First-principles data

Within r2SCAN+rVV10, a (10-13)-oriented BiRhHf surface (P63mc) is found to have a specific surface energy of 0.84 J/m2.
Within strained cells' stresses (r2SCAN+rVV10), Ag2AuTaTe4 (P-42m) (temperature: 600, bands: hse06, carriers: holes, doping: 19) is found to have an input longitudinal modulus for the AMSET calculation of 42 GPa.
Within DFT (r2SCAN), Sn3Ge5Si2O20 (P2) is found to have a mean atomic volume of 9.8 Å^3/atom.
Within DFT (r2SCAN), CdHgLi2Rb2S4 (P-4m2) is found to have a ρ of 4.25 g/cc, an energy above the convex hull of competing phases of 3 meV atom⁻¹ and a crystal binding energy relative to isolated atoms of 2.93 eV per atom.
VW7 (Im-3m) was studied in r2SCAN+rVV10, where its ΔEf equals -0.05 eV per atom.
Within r2SCAN+U, AlWO3 (R3c) is found to have a shear modulus of elasticity of 82 GPa and a modulus of elasticity in tension of 217 GPa.
SnMgAg2Te4 (I-4) was studied in r2SCAN+rVV10, where its magnetic moment equals 0.00 μB/atom.
Within hybrid DFT (HSE06), SiC (Pbca) is found to have a magnetic moment of 0.00 μB/atom.